With PBEsol at r2SCAN's lattice, we obtain for P on In's site next to Si on In's site in zinc-blende InP (F-43m) (charge +1, Cs symmetry) (remark: the defect has a further local mode, which wasn't calculated; further local modes may be missing) a mean distance from Si to 2 P neighbours (for the defect's Si, 64-site cell, one k-point) of 2.272 Å and a mean distance from P to 3 P neighbours (for the defect's P, 64-site cell, one k-point) of 2.308 Å.